Computed values

Compound; Space group; Case; Theory; Remark; Result
Cd2Hg5Te7; I-4m2; Zn substituting for Hg (site 1 of 3), 1 in 10; r²SCAN; -; substitution energy -0.7 eV
YCr2CoC; P4/mmm; -; GGA-PBEsol; -; total magnetic moment per atom 0.7 μB per atom
YScAlN3; Cm; -; r²SCAN; -; "harmonic mean of the directional hole effective masses 0.514 mₑ; G_H 108.5 GPa; Hill-averaged Young's modulus 266.5 GPa; energy of mixing ΔE_mix (reference states: Sc2AlN3 and Y2AlN3, both in space group C2/m) 46.87 meV atom⁻¹; VRH Poisson's ratio 0.228; longitudinal wave speed c_L in a polycrystal 8.037 km s⁻¹"
VO; P4/nmm; (001) surface, 8.9 Å film; GGA-PBEsol; -; total magnetic moment per atom 0.2 μB per atom
Li4Be2SnGe; P-4m2; -; MACE-MPA-0 (machine-learned potential); -; energy of mixing ΔE_mix (reference states: Li2BeSn and Li2BeGe, both in space group F-43m) 6.536 meV atom⁻¹
Co6NiSi7; C2/m; -; r²SCAN; -; "N(E) within ~0.4 eV of E_F 0.379 states/eV per atom; degree of spin polarisation around E_F -34.60 %; maximum local spin moment 0.914 μB"
Y2NbIr3; P63/mmc; Ta substituting for Y, 1 in 12; GGA-PBEsol; -; substitution energy 1.7 eV
NaAcTe2; R-3m; (11-20) surface, 9.4 Å film; N12-SX; -; electron affinity χ 2.3 eV
Ag3Cu2NiSn2; P-4m2; Co substituting for Ni, 1 in 4; BEEF-vdW; -; N(E) within ~0.4 eV of E_F 0.406 states/eV per atom
InGa3TeSe3; Cm; free-standing 2D crystal, 1 layer; SCAN+rVV10; doubtful: it includes the strain energy of another functional's geometry; enthalpy of formation -0.5 eV per atom
Mo5Al3; C2/c; Mn substitutional on Mo (MnMo) (14-fold site), 1 in 20; GGA-PBEsol; -; "cell length a 11.01 Å; unit cell dimension b 9.848 Å; unit cell dimension c 4.912 Å; mean dopant–neighbour distance over the 14 closest atoms 2.800 Å; volume change per atom -1.023 %"
Sc3Ta2NbC6; -; slab cut parallel to the (010) plane, about 14 Å thick ({11-20} on the underlying hexagonal axes), with Zr for the outermost Sc; HISS; -; calculated VBM–CBM gap 0.0 eV
Zr4Ta2Si4C; C2/m; -; r²SCAN; -; "mean separation ⟨d⟩ between carbon and its 6 closest neighbors 2.343 Å; mean separation ⟨d⟩ between silicon and its 6 closest neighbors 2.612 Å"
CoPS (cobalt phosphosulfide); Pmn21; (0 1 0) face, 17.5 Å film; DFT-LDA; doubtful: it includes the strain energy of another functional's geometry; surface energy γ 2.0 J m-2
WAl3; Pmm2; neutral Al vacancy (site 3 of 3), 32-atom cell; r²SCAN; -; "average outward breathing displacement of the defect's nearest neighbours -0.048 Å; maximum host-atom displacement 0.154 Å"
Ti5Se4; I4/m; (0 0 1) face, 5.1 Å film; DFT-LDA; -; work function Φ 3.7 eV
Hf2ZrTaSi2; Fmm2; (110) surface, 8.9 Å film; r²SCAN; -; work function Φ 3.6 eV
Zr2Ti3Ge4; P21/c; -; SOGGA; doubtful: it includes the strain energy of another functional's geometry; enthalpy of formation -1.0 eV per atom
delta-AuSn; P63/mmc; Si substitutional on Sn (SiSn), 4.17% Si; r²SCAN; doubtful; N(E) within ~0.4 eV of E_F 0.407 states/eV per atom
Sc3AlO; Pm-3m; -; HSE; -; N(E) within ~0.4 eV of E_F 0.553 states/eV per atom
ordered Rb0.5K2.5As; P3m1; -; HSEsol; doubtful; harmonic mean of the directional hole effective masses 1.737 mₑ
YMn2Si; R3m; -; GGA-PBEsol; -; "N(E) within ~0.2 eV of E_F 0.831 states/eV per atom; avg. Fermi velocity v_F 2.397 10⁵ m/s; G_H 67.00 GPa; Hill-averaged Young's modulus 172.0 GPa; stiffness matrix element C11 255.4 GPa; stiffness matrix element C12 94.77 GPa"
filled skutterudite NdFe4P12; -; neutral Fe-site vacancy (VFe), 34-atom cell; GGA-PBEsol; -; "average outward breathing displacement of the defect's nearest neighbours -0.002 Å; maximum host-atom displacement 0.026 Å"
Ni3Cu7; C2/m; (0 1 0) face, 7.1 Å film; r2SCAN+rVV10; -; N(E) within ~0.2 eV of E_F 0.721 states/eV per atom
Zr3NbO; R-3m; N substituting for O, 1 in 7; r2SCAN+D3(BJ)-ATM; -; substitution energy 1.6 eV
FePtPdCu; I-4m2; Al substitutional on Pt (AlPt), 1 in 8; vdW-DF2; -; "N(E) within ~0.4 eV of E_F 0.663 states/eV per atom; degree of spin polarisation around E_F -52.48 %; M_tot per cell 28.32 μB; maximum local spin moment 2.995 μB"
Na2HOBr; P21/m; neutral Li interstitial, 30-atom cell, from the pure elements; WC; doubtful: it includes the strain energy of another functional's geometry; defect formation enthalpy ΔH_f 1.2 eV
PtBr2I2; Cmmm; Se substitutional on I (SeI), 1 in 10; HSE06+D3; -; "calculated maximum bandgap in the neighbourhood of the Fermi energy 1.175 eV; calculated gap between the highest occupied and lowest unoccupied levels 1.175 eV; M_tot per cell 1 μB; maximum local spin moment 0.569 μB"
Sr3In2Sn2; Immm; (100) surface, 11.4 Å film; r²SCAN; -; surface energy γ 0.8 J m-2
InAlAsSb; R3m; -; r2SCAN+SOC; doubtful: it includes the strain energy of another functional's geometry; enthalpy of formation -0.3 eV per atom
Nb2W2S7Te; P1; neutral Nb vacancy (4-fold site), 24-atom cell; r2SCAN+SOC; -; N(E) within ~0.4 eV of E_F 0.353 states/eV per atom
MgBiS2Br; C2/m; (1 0 0) face, 6.3 Å film; GGA-PBEsol; -; surface energy γ 0.5 J m-2